We ran r2SCAN on Sr2MnN3 (space group Cmcm) and found that its density ρ is 4.66 g cm⁻³, its E_compound − E_competing phases is 93 meV per atom and its cohesive energy Ec is 4.36 eV/atom.
When ZnHgSb₂ (space group P2₁/m, No. 11) is calculated with r2SCAN+rVV10, the density ρ is 7.55 g cm⁻³, the cohesive energy Ec is 1.93 eV/atom and the N(EF) is 0.012 per eV per atom.
We ran r2SCAN on TiSc₂N₂ (space group P2₁/m, No. 11) and found that its density ρ is 4.22 g cm⁻³, its cohesive energy Ec is 6.14 eV/atom and its N(EF) is 0.369 per eV per atom.
We ran HSE06 on CaSmNiFeO6 (space group Pc) and found that its density ρ is 6.17 g cm⁻³.
When TiHfAg₂O₅ (space group P-1, No. 2) is calculated with r2SCAN, the density ρ is 7.18 g cm⁻³, the E_compound − E_competing phases is 24 meV per atom and the cohesive energy Ec is 5.84 eV/atom.
We ran r2SCAN+U on Sr2Mn(CO3)F5 (space group P21/c) and found that its density ρ is 3.96 g cm⁻³ and its E_compound − E_competing phases is 10 meV per atom.
When AlIn₂N₂ (space group P1, No. 1) is calculated with r2SCAN, the density ρ is 6.09 g cm⁻³, the E_compound − E_competing phases is 56 meV per atom, the cohesive energy Ec is 4.23 eV/atom and the N(EF) is 0.09 per eV per atom.
We ran r2SCAN+U on FeCuBaF₆ (space group R-3m, No. 166) and found that its density ρ is 4.21 g cm⁻³ and its E_compound − E_competing phases is 135 meV per atom.
When GeRuTeO7 (space group C2) is calculated with r2SCAN+rVV10, the density ρ is 6.65 g cm⁻³ and the cohesive energy Ec is 4.59 eV/atom.
When SnNi₂O₄ (space group Fd-3m, No. 227) is calculated with r2SCAN, the density ρ is 6.43 g cm⁻³, the E_compound − E_competing phases is 71 meV per atom and the cohesive energy Ec is 4.82 eV/atom.
We ran r2SCAN on Zn₃MgS₄ (space group R-3, No. 148) and found that its density ρ is 3.84 g cm⁻³, its E_compound − E_competing phases is 159 meV per atom and its cohesive energy Ec is 3.24 eV/atom.
When Al₂BN₃ (space group R3m, No. 160) is calculated with r2SCAN, the density ρ is 3.29 g cm⁻³, the E_compound − E_competing phases is 327 meV per atom and the cohesive energy Ec is 5.84 eV/atom.